CdPSbSn (I212121, no. 24), (101) slab / r2SCAN+rVV10 / surface formation energy: 0.6 J/m^2
ZnRuO4 (Cmmm), (110) surface / r2SCAN / surface formation energy: 1.0 J/m^2
Mg3Ni8U (R3m, no. 160), (01-12) slab / r2SCAN / surface formation energy: 1.8 J/m^2
rock-salt BaTe (Fm-3m, no. 225), (110) slab / r2SCAN / surface formation energy: 0.5 J/m^2
CoSiZr (Pnma, no. 62), (101) slab / r2SCAN / surface formation energy: 1.9 J/m^2
MnOs3 (P63/mmc), (10-11) surface / r2SCAN / surface formation energy: 3.2 J/m^2
beta-B3Si, (010) slab / r2SCAN (remark: may be polar) / surface formation energy: 2.1 J/m^2
D0a Cu3Ti, (100) slab / r2SCAN / surface formation energy: 1.9 J/m^2